Simulation summary

TiNb3CN3 in P3m1, -2.4% uniaxial strain along [11-20] by r²SCAN => mean transverse strain 0.711 %
rhombohedral Sc4AuAg2Cd in R-3m, No. 166, +3% [0001] uniaxial strain by r²SCAN => mean transverse strain -0.720 %
tetragonal Y2Co4Si3P in P4mm, No. 99, +2% [110] uniaxial strain by r²SCAN => mean transverse strain -0.528 %
tetragonal Ti8Ge in I4/mmm, No. 139, -1% [110] uniaxial strain by r²SCAN => mean transverse strain 0.402 %
TiPt8 in I4/mmm, +0.5% uniaxial strain along [001] by r²SCAN => mean transverse strain -0.198 %
hexagonal molybdenum mononitride (MoN) in P6_3/mmc, No. 194, +0.8% [1-100] uniaxial strain by r²SCAN => mean transverse strain -0.186 %
trigonal LaScAl2O6 in P-3m1, No. 164, +1% [11-20] uniaxial strain by r²SCAN => mean transverse strain -0.344 %
tetragonal WRu2Ni3Al4 in P4mm, No. 99, +2% [110] uniaxial strain by r²SCAN => mean transverse strain -0.497 %
rhombohedral CdHg3S4 in R3m, No. 160, -2.4% [11-20] uniaxial strain by r²SCAN => mean transverse strain 0.881 %
rhombohedral V2TiZr2N5 in R3m, No. 160, -1.5% [0001] uniaxial strain by r²SCAN => mean transverse strain 0.520 %
MgTiF6 in P-31c, +1.5% uniaxial strain along [0001] by HSE => mean transverse strain -0.410 %
Bi2O3 in P-421c, +1% uniaxial strain along [110] by HSE => mean transverse strain -0.138 %
stannite-type CuMn2InSe4 in I-42m, +1% uniaxial strain along [110] by HSE => mean transverse strain -0.341 %
trigonal Mo3Co2NiSi3 in P3m1, No. 156, +2% [1-100] uniaxial strain by r²SCAN => mean transverse strain -0.814 %
γ-TiAl in P4/mmm, +2.25% uniaxial strain along [110] by r²SCAN => mean transverse strain -0.657 %
tetragonal La2Ni4ZnGa3 in P-4m2, No. 115, -1.2% [110] uniaxial strain by r²SCAN => mean transverse strain 0.611 %
tetragonal MnPt7Si2 in I4/mmm, No. 139, -1% [001] uniaxial strain by GGA-PBEsol => mean transverse strain 0.355 %
FeGe2 in I4/mcm, -0.75% uniaxial strain along [001] by r²SCAN => mean transverse strain 0.127 %
3R-gallium selenide, +2.4% [1-100] uniaxial strain by HSE06+D3 => mean transverse strain -0.721 %
D019 Ti3Sn in P6_3/mmc, No. 194, +1.5% [0001] uniaxial strain by r²SCAN => mean transverse strain -0.339 %
trigonal Au3Cu2 in P-3m1, No. 164, +1.2% [11-20] uniaxial strain by r²SCAN => mean transverse strain -0.622 %
Y3NiZn2Al3 in P-62m, -2% uniaxial strain along [0001] by r²SCAN => mean transverse strain 0.923 %
tetragonal CsSn2Br5 in I4/mcm, No. 140, +1.5% [110] uniaxial strain by r²SCAN => mean transverse strain -0.342 %
tetragonal CuCd2GaS4 in I-42m, No. 121, -1% [001] uniaxial strain by HSE => mean transverse strain 0.388 %
trigonal In5GaP3Sb3 in P3m1, No. 156, +2.4% [0001] uniaxial strain by r²SCAN => mean transverse strain -0.499 %
tetragonal dicobalt boride (Co2B) in I4/mcm, No. 140, -1% [110] uniaxial strain by GGA-PBEsol => mean transverse strain 0.357 %
Fe2Co3Pt in P-3m1, +1.2% uniaxial strain along [0001] by GGA-PBEsol => mean transverse strain -0.252 %
tetragonal FeCo3Al2 in P4/mmm, No. 123, +0.5% [001] uniaxial strain by GGA-PBEsol => mean transverse strain -0.166 %
rhombohedral Co3CuAl3 in R3m, No. 160, +1.5% [0001] uniaxial strain by GGA-PBEsol (remark: doubtful) => mean transverse strain -0.335 %
trigonal TaNbW2Co8 in P3m1, No. 156, -1.5% [1-100] uniaxial strain by r²SCAN => mean transverse strain 0.418 %
PdIn2Br4Cl2 in I4/mmm, -0.5% uniaxial strain along [001] by r²SCAN => mean transverse strain 0.167 %
tetragonal CaNiSn in P4/nmm, No. 129, -2% [001] uniaxial strain by r²SCAN => mean transverse strain 0.481 %